compound  space group  system  method  remark  Fermi level above the bulk VBM at which the defect in the bulk changes between charge states +1 and 0 [eV]  Fermi level above the bulk VBM at which the defect in the bulk changes between charge states 0 and -1 [eV]  Fermi level above the bulk VBM at which the defect in the bulk changes between charge states -1 and -2 [eV]
Si  Fd-3m  Cd substituting for Si at an undissociated screw dislocation, Burgers vector 1/2⟨110⟩, line along ⟨110⟩, core structure: glide set, reconstructed with a double period, one defect per 15.4 Å of line  r2SCAN  not checked against measurements  0.07  0.30  0.63